First-principles data

Calculations on TiMo4Al in C2/m with r²SCAN yield an E_form of -0.15 eV atom⁻¹. With PBEsol, we obtain for SrPS4 in P-1 a theoretical direct band gap of 2.263 eV. With r²SCAN, we obtain for PdSi in C2/m (lattice fixed to that of NiSi) a density of states within about 0.2 eV of the Fermi energy of 0.220 states/eV per atom, a GH of 79.98 GPa, a Hill Young's modulus EH of 226.7 GPa, a ν (Hill average) of 0.417, an isotropic aggregate VP of 7.721 km s⁻¹ and a transverse sound velocity vt of the polycrystalline aggregate of 2.913 km s⁻¹. Calculations on Hf2GeSiO8 in I-4 ((001) in-plane biaxial strain of +0.5%) with r²SCAN yield a theoretical E_gap of 5.15 eV. Calculations on NbRuCo in P63/mmc with SevenNet-l3i5 (machine-learned potential) yield a GH of 14.69 GPa, a Hill Young's modulus EH of 43.14 GPa, a second-order elastic constant C11 of 270.0 GPa, a second-order elastic constant C12 of 246.2 GPa, a second-order elastic constant C13 of 161.6 GPa and a second-order elastic constant C33 of 351.6 GPa. With r²SCAN, we obtain for CaGaAsO in P63mc (under +2.25% shear between [0001] and [1-100]) (remark: doubtful) an average electron effective mass of 0.29 m_0. Calculations on Hf2NbFe4Ge4 in Immm (no spin) with r²SCAN yield a theoretical E_gap of 0.00 eV. With r²SCAN, we obtain for CdPbCl6 in R-3 a GH of 13.66 GPa, a Hill Young's modulus EH of 34.61 GPa, a second-order elastic constant C11 of 38.14 GPa, a second-order elastic constant C12 of 12.03 GPa and a second-order elastic constant C13 of 19.44 GPa. With PBEsol, we obtain for PdAgF4 in C2/m a Debye temperature (elastic) of 209.0 K. With PBEsol, we obtain for MnPt14Sn in P4/mmm a net spin moment of 0.27 μ_B/atom. Calculations on Rb3ReO4 in Imm2 with PBEsol yield a volumetric mass density of 4.811 g/cc, a ⟨dNN⟩ of 2.165 angstrom, a cell length a of 6.419 angstrom, a cell parameter along the b axis of 9.146 angstrom, a cell parameter along the c axis of 5.957 angstrom and an avg. 1NN shell distance (Rb site) of 2.758 angstrom. With rVV10, we obtain for C6H4ClBi3 in P-1 an average volume per atom of 17.1 A^3/atom. Calculations on ZrSiO4 in Pmmm with SevenNet-0 (machine-learned potential) yield an E_form of -2.68 eV atom⁻¹. In experiments on ZrSiO4 (tetragonal, I41/amd), the formation enthalpy is -486.4 kcal/mol (298 K). With r²SCAN+SOC, we obtain for Ga8Pb in I4/mmm (lattice fixed to that of Al8Pb) a density of states within about 0.2 eV of the Fermi energy of 0.364 states/eV per atom. With MACE-MPA-0 (machine-learned potential), we obtain for Cs4RbKBi2 in P-6m2 an average volume per atom of 56.6 A^3/atom. Calculations on Ba2InO3Br in P4/nmm with HSE06 yield an average electron effective mass of 0.34 m_0.